First-principles data

Q: What does PET-OMat-S (machine-learned potential) give for tetragonal ZrHf₂C₃ (I4/mmm)?
A: The lowest optical phonon frequency at Γ (imaginary shown as negative) is 124.7 cm-1.